Simulation summary

Ca₂Pt₄SnSb₃ (P4̄m2)
functional: r2SCAN
states at Fermi level with spin-orbit coupling: 0.47 per eV per atom

ScCuZn₃ (P2₁/m)
functional: r2SCAN
formation energy: -0.26 eV per atom